Calculated properties

Al3 Mn4 (space group I4/mmm), (101)-oriented surface, thickness t = 8.4 Å by PBEsol => work function 4.24 eV
Ge1 Si3 V1 W1 (space group P4mm), (110)-oriented surface, thickness t = 6.8 Å by LDA => work function 4.52 eV
Ru2 Sc1 Zr1 (space group Fm-3m), (110)-oriented surface, thickness t = 9.0 Å by r2SCAN => work function 4.12 eV
Mo4 Nb1 W1 (space group Cmm2), (100)-oriented surface, thickness t = 9.5 Å by HISS => work function 3.89 eV
As1 Ti1 V1 (space group P4/nmm), (100)-oriented surface, thickness t = 10.6 Å by r2SCAN => work function 3.97 eV
Pt4 Ti1, film with its surfaces parallel to the (001) planes, ca. 14 Å thick, in the ordered crystal's own setting by PBEsol => work function 4.99 eV
Sc3NiC4 (space group Immm), (100) surface, 6.8 Å film by HSE06 => work function 3.74 eV
Ba1 Ca4 Sr2 (space group P3m1), (11-20)-oriented surface, thickness t = 8.0 Å by r2SCAN => work function 2.56 eV
Ge3 Nb4 V1 (space group I4/mcm), (100)-oriented surface, thickness t = 10.0 Å by r2SCAN => work function 4.26 eV
MnPtGe (space group P-6m2), (11-20) surface, 8.5 Å film by MS-B86bl => work function 4.57 eV
ScZr2Rh4Zn (space group R-3m), (11-20) surface, 11.2 Å film by HSE06 => work function 4.16 eV
TiPt2Zn2 (space group C2/m), (100) surface, 9.2 Å film by r2SCAN => work function 4.28 eV
BaRhPdSb2 (space group P4/nmm), (100) surface, 9.4 Å film by r2SCAN => work function 3.82 eV
Sc2 Se1 Si1 (space group R-3m), (11-20)-oriented surface, thickness t = 11.3 Å by r2SCAN => work function 4.05 eV
Ge2 Pd6 Sb1 (space group P-62m), (10-10)-oriented surface, thickness t = 18.5 Å by PBEsol => work function 4.75 eV
Ir5 Rh4 (space group Immm), (001)-oriented surface, thickness t = 17.1 Å by r2SCAN => work function 5.46 eV
Ge1 Ni1 Si1 Ti1 (space group Pmn2_1), (100)-oriented surface, thickness t = 5.8 Å by MS1 => work function 4.42 eV
NbIr8 (space group I4/mmm), (110) surface, 11.6 Å film by r2SCAN => work function 5.25 eV
Mo6 Ta5 Zr1 (space group Immm), (001)-oriented surface, thickness t = 20.4 Å by HSE06 => work function 4.80 eV
RuPt (space group P4/nmm), (110) surface, 5.7 Å film by r2SCAN+D3(BJ)-ATM => work function 5.20 eV
GdRuSi (space group P4/nmm), (100) surface, 10.4 Å film by PBEsol => work function 3.69 eV
palladium(IV) fluoride, 2D form by r2SCAN+rVV10 => work function 9.54 eV
In1 N1 Ti3 (space group C2/m), (010)-oriented surface, thickness t = 4.1 Å by vdW-DF-cx => work function 3.32 eV
P1 Se3 Sn4 (space group I4/mmm), (100)-oriented surface, thickness t = 11.6 Å by PBEsol => work function 4.28 eV
BaMgAg2In (space group I-4m2), (100) surface, 4.5 Å film by LDA => work function 3.16 eV
Cu1 La2 Mg4 Pt1 (space group Amm2), (010)-oriented surface, thickness t = 4.3 Å by mBEEF => work function 2.89 eV
Fe1 Sc4 Te1 (space group C2/c), (010)-oriented surface, thickness t = 12.1 Å by HSE06 => work function 3.11 eV
Pt1 S4 V1 (space group C2/m), 2D form, 2L by LDA => work function 6.01 eV
HfWO4, (100) film, about 10 Å thick ({110} on the underlying tetragonal axes), with Se for the outermost O by r2SCAN => work function 5.35 eV
Co1 Cr1 Mn1 Si1 (space group F-43m), (110)-oriented surface, thickness t = 4.0 Å by WC (remark: doubtful: the run may have ended in a false, metastable or unconverged electronic or spin state) => work function 4.57 eV
Co2 Sc7 Se2 (space group Imm2), (010)-oriented surface, thickness t = 20.7 Å by HSE06 => work function 3.66 eV
molybdenum(IV) oxide, film with its surfaces parallel to the (110) planes, roughly 10 Å in thickness, outermost O sites occupied by Se by PBEsol => work function 4.76 eV